r2SCAN gives the (101) facet of CaPPt3 (space group No. 129) a γ_surf of 1.27 J m⁻².

r2SCAN gives BaCdS2 (space group No. 62) a mass per unit volume of 4.77 g/cm3, an energy relative to competing phases of 17 meV atom⁻¹ and a cohesive energy (E_coh) of 3.87 eV/atom.